Calculated properties

Within DFT-r2SCAN, NdAlH6 (space group R-3) is found to have a density ρ of 4.03 g cm⁻³.

Within r²SCAN+rVV10, zirconium nitride bromide (space group #164) is found to have a net spin moment of 0.00 μB/atom.